Calculated properties

Formula  Space group  System  Functional  Remark  Result
NbMo₄ intermetallic  -  (010)-oriented slab, roughly 9 Å in thickness, corresponding to a {110} face of the cubic parent  LDA  -  electronic density of states near the Fermi level (within about 0.2 eV) 0.854 states/eV per atom
tetragonal Mn₃P (manganese phosphide)  No. 82  (100) face, film 8.8 angstroms in thickness  PBEsol  doubtful  electronic density of states near the Fermi level (within about 0.2 eV) 0.975 states/eV per atom; spin polarisation of the electronic states near the Fermi level -9.70 %; highest spin magnetic moment among all atomic sites 3.346 Bohr magnetons
Pd6SnSb2  P-62m  (10-10) surface, 19.3 Å film  WC  -  electronic density of states near the Fermi level (within about 0.2 eV) 0.369 states/eV per atom
W₂Ga₂Al₇ intermetallic  -  (010)-oriented slab, thickness t ≈ 12 Å (ordered-cell indices)  PBEsol  -  electronic density of states near the Fermi level (within about 0.2 eV) 0.521 states/eV per atom
tetragonal ZrTa₂WC₄ (zirconium tantalum tungsten carbide)  No. 119  -  r2SCAN  -  electronic density of states near the Fermi level (within about 0.2 eV) 0.334 states/eV per atom
orthorhombic La₃Zn₂Ga intermetallic  No. 65  (100) face, film 10.5 angstroms in thickness  PBEsol  -  electronic density of states near the Fermi level (within about 0.2 eV) 0.843 states/eV per atom
rhombohedral Mo₂AlC (molybdenum aluminum carbide)  No. 160  (112̄0) face, film 9.0 angstroms in thickness  PBEsol  -  electronic density of states near the Fermi level (within about 0.2 eV) 0.763 states/eV per atom
orthorhombic molybdenum diphosphide (MoP₂)  No. 36  (100) face, film 7.8 angstroms in thickness  HISS  -  electronic density of states near the Fermi level (within about 0.2 eV) 0.361 states/eV per atom
tetragonal Fe₄GaAl₅ intermetallic  No. 123  (110) face, film 8.2 angstroms in thickness  PBEsol  -  electronic density of states near the Fermi level (within about 0.2 eV) 0.778 states/eV per atom; spin polarisation of the electronic states near the Fermi level -43.19 %; highest spin magnetic moment among all atomic sites 2.082 Bohr magnetons
Zr6N2O  Pnnm  (001) surface, 4.9 Å film  LDA  -  electronic density of states near the Fermi level (within about 0.2 eV) 0.643 states/eV per atom
tetragonal TaRuRhGa intermetallic  No. 119  -  r2SCAN+SOC  -  electronic density of states near the Fermi level (within about 0.2 eV) 0.271 states/eV per atom; ⟨v_F⟩ 6.450 10⁵ m/s
tetragonal Hf₄TaN₄ (hafnium tantalum nitride)  No. 87  (101) face, film 11.4 angstroms in thickness  r2SCAN  -  electronic density of states near the Fermi level (within about 0.2 eV) 0.473 states/eV per atom